* monoclinic HfO2, Tc on Hf's site, charge -1, spin 1, about C1 symmetry, nucleus: O with 3 Hf at 2.08 to 2.13 Å, 2.66 Å from the atom with the most spin: DFT-HSE06 ¹⁷O principal hyperfine coupling constant (smallest in magnitude) -11.2 MHz, oxygen-17 hyperfine interaction tensor eigenvalue with the middle absolute value -11.7 MHz, largest-magnitude principal value of the ¹⁷O hyperfine tensor -20.4 MHz, core-polarization contribution to the ¹⁷O isotropic hyperfine coupling constant 2.17 MHz